First-principles data

compound, space group, functional, formation energy [eV/atom]
Cd2Mg2S3Se, Pmm2, PET-MAD-S 1.6 (machine-learned potential), -1.22